Computed values

Within r2SCAN+U, CsNiAsF6 (space group C2, No. 5) is found to have an As 4p orbital occupancy per atom of 1.3, an As 4p-band center vs. VBM (occupied states) of -5.10 eV, a F 2p orbital occupancy per atom of 5.6 and a F 2p-band center vs. VBM (occupied states) of -3.56 eV.